Sr4PBiS in I4mm, at p = 1 GPa by HSE06 -> calculated Eg^dir 1.129 eV
cuprous selenide (Cu2Se) in Pn-3m by r2SCAN -> calculated Eg^dir 1.920 eV; vs measured: Cu2Se (fluorite, Fm-3m): band gap 1.2 eV (300 K, direct, uncertain)